First-principles data

Formula, Symmetry, System, Method, Remark, Result
amorphous HfO2 with 6.7 F atoms/nm², -, "Zr atom (bonded to 4 Cl, and to 2 F of the surface) of intact adsorbed ZrCl4, coverage = 0.84/nm2", HSE06 ΔSCF on r2SCAN+rVV10 geometries, "not checked against measurements; one small patch, and a learned potential made the glass; the surface is metastable, as it has a lower form; a bond of the surface opens; less sure for a transition metal in a compound", core-level Zr 3d5/2 binding-energy shift (relative to Zr bonded to 4 Cl in gaseous ZrCl4) -0.36 eV
gaseous AlBr3(thf), -, name: tribromo(tetrahydrofuran)aluminium, G0W0@ωB97X-D3(BJ)//ωB97X-D3(BJ), not checked against measurements, "binding energy of occupied level 2 (counted from the highest, with levels of like energy grouped) 10.4 eV; binding energy of occupied level 3 (counted from the highest, with levels of like energy grouped) 10.7 eV; binding energy of occupied level 4 (counted from the highest, with levels of like energy grouped) 11.8 eV; binding energy of occupied level 5 (counted from the highest, with levels of like energy grouped) 11.9 eV; binding energy of occupied level 6 (counted from the highest, with levels of like energy grouped) 12.5 eV; binding energy of occupied level 7 (counted from the highest, with levels of like energy grouped) 13.4 eV"
NiSi, "Pnma, No. 62", "Ag randomly substituted for Ni, 6.2 defects per 100 lattice sites, i.e. 12% of the Ni sublattice", DFT (PBEsol), -, shortest distance from Ag to the nearest Ag 2.70 Å; shortest distance from Ag to the nearest Ni 2.61 Å; shortest distance from Ag to the nearest Si 2.36 Å; shortest distance from Ni to the nearest Ni 2.52 Å; shortest distance from Ni to the nearest Si 2.19 Å; shortest distance from Si to the nearest Si 2.49 Å
Cl2 on clean Cu(100), -, "coverage 0.99 per nm², reacted: split into 2 × Cl (on Cu), 1 Cl-Cl bond opened", RPBE, -, shortest bond from adsorbate Cl to surface Cu 2.54 Å
HfZrO4, Cmmm, Pd on Zr's site, HSE06 hybrid DFT, -, "distance from the Pd atom to its nearest neighbour, O (charge -3) 2.20 Å; displacement of the Pd atom from the lattice site (charge -3) 0.00 Å; distance from the Pd atom to its nearest neighbour, O (charge -4) 2.01 Å; displacement of the Pd atom from the lattice site (charge -4) 1.22 Å"
wurtzite AlN, P63mc, "Li on Al's site next to Sc on Al's site, charge +1, spin 3/2, about Cs symmetry, nucleus: Al with 4 N at 1.87 to 1.89 Å, 3.81 Å from the atom with the most spin, mean of 2 alike", r2SCAN on HSE06 geometries, -, quadrupole coupling eQVzz/h of ²⁷Al 3.26 MHz; net spin on the atom (in its Voronoi cell) -0.004 electrons
aqueous cleavage of the Si-As bond of SiH2(OH)-AsH2 (a cluster model of arsenic-doped silicon) by water (helped by NH3), -, "explicit solvation by 3 further H2O, 1 mol dm⁻³ etchant, by an associative mechanism", PBE0-D3(BJ)/SMD//B3LYP-D4, this method missed its lab check; the change with temperature is unreliable, "log10 of the Eyring rate per bond in s⁻¹ (80 °C, 1 mol/L of etchant) 4.2"
bare W(110) slab, -, "one impact of a neutral 5 eV O atom, perpendicular impact, aimed 0.87 Å laterally from a surface W at the very top and 0.84 Å from a deeper W 2.1 Å beneath the top, 0 K slab, at the instant of greatest force on the projectile", RPBE on r2SCAN geometries, "not checked against measurements; one trajectory, not a mean", potential energy (relative to the slab at rest and the projectile far away) 1.83 eV
clean β-Ga2O3(010), -, "reaction Ga* + 3 HCl(g) + 2 NMe3(g) → Ga vacancy holding 3 H + GaCl3(NMe3)2(g) at a top Ga atom (originally bonded to 3 O), 1.37 nm² slab cell", r2SCAN+rVV10, "not checked against measurements; the surface is metastable, as it has a lower form", overall reaction energy per atom removed -6.38 eV
TiSi2, Cmcm, "Sc on Ti's site, rich limits set by the pure elements or spontaneous vacancies, ignoring other compounds", r2SCAN meta-GGA, not checked against measurements, "solution energy (Ti-rich, Sc from bulk Sc) -0.04 eV; solution energy (Si-rich, Sc from bulk Sc) -1.45 eV"
anatase TiO2, I41/amd, "Mg on Ti's site, net spin 2 μB at charge +2 and 1 μB at charge +1", r2SCAN meta-GGA, "the same atoms are lower as another defect; one charge would lose its carrier to a band; from an extrapolated curve; such barriers missed their lab check, and real ones can be far lower", classical capture barrier from the configuration-coordinate curves (electron capture at charge +2) 0.47 eV; Marcus capture barrier (electron capture at charge +2) 0.73 eV
"β-Si3N4 (0001) surface with NH2 and NH densities of 6.0 and 6.0 nm⁻², respectively", -, "reaction N-SiHCl2* + NH2 → N-SiHCl(NH2)* + Cl (ligand's substitution by a radical; following N-H* + SiHCl3 → N-SiHCl2* + HCl; the grafted Si is bonded to one NH of the surface), in-plane supercell area 1.50 nm²", RPBE//r2SCAN+rVV10, not checked against measurements; a barrierless path may exist; a higher saddle may lie on the way; a lower path may exist, "transition-state energy (relative to the separated reactants) 0.39 eV; reverse barrier (from the adsorbed products) 1.16 eV; overall barrier (largest rise from any state to a later one, desorption included) 0.99 eV"